Computed values

1. orthorhombic VTaIn₆O₈ (Pmm2, No. 25): r2SCAN0 (remark: doubtful: it includes the strain energy of another functional's geometry) mixing energy relative to In₃VO₄ and In₃TaO₄ in the Imm2 structure 7.850 meV atom⁻¹